Computed values

| Crystal | Symmetry | System | Functional | Remark | E_form [eV] |
|---|---|---|---|---|---|
| MoSSe | Pmma | neutral missing sulfur atom, supercell size: 24 atoms, reference: pure elements | rev-vdW-DF2 | - | 3.30 |
| Sc2LuYO6 | R3 | neutral yttrium self-interstitial, supercell size: 40 atoms, reference: pure elements | OFR2 | doubtful: it includes the strain energy of another functional's geometry | 4.64 |
| ordered YTe0.5Se0.5 | R3m | neutral tellurium antisite on the selenium site, supercell size: 28 atoms, reference: pure elements | BEEF-vdW | doubtful: it includes the strain energy of another functional's geometry | 1.28 |
| Sn2Ru3Sc | P-3m1 | neutral scandium antisite on the tin site (site 1 of 3), supercell size: 36 atoms, reference: pure elements | DFT-r2SCAN | - | 0.04 |